Computed values

[DFT-r2SCAN] amorphous InGaZnO4 of low density (5.53 g/cm³), In atom (bonded to 5 O; 3.78 Å from the defect) at interstitial H (charge +1; as a hydroxyl; nearest metals Zn at 2.4 Å, Ga at 2.7 Å, Zn at 2.8 Å, Ga at 2.8 Å and Zn at 2.9 Å) (remark: not checked against measurements; a learned potential made the glass; without the cell's charged background, about 0.2 eV higher per unit of positive charge; with the core hole its sign may differ): initial-state In 1s core-level shift (CLS) from the mean In binding energy in the defect-free film = 0.13 eV, ΔEB(In 1s, initial state) with respect to the same site in the defect-free cell = 0.18 eV